Calculated properties

crystal & system & theory & remark & isotropic ¹⁷⁷Hf hyperfine coupling a [MHz] & axial ¹⁷⁷Hf hyperfine coupling b (A∥ = a + 2b) [MHz] \\
\hline
baddeleyite-type HfO2 & zirconium–tantalum complex (Zr_Hf–Ta_Hf), charge 0, spin 1/2, about C1 symmetry, nucleus: Hf with 7 O at 2.04 to 2.25 Å, 3.42 Å from the atom with the most spin & PBEsol on HSE06 geometries & hardly checked against measurements for such a metal; the isotropic part lacks core polarization & 26.4 & -0.58 \\